crystal	space group	functional	logarithmic volume derivative of the magnetic moment	incompressibility K [GPa]
Pt2SrO6	P-31m, trigonal	DFT (r2SCAN)	0.27	91.2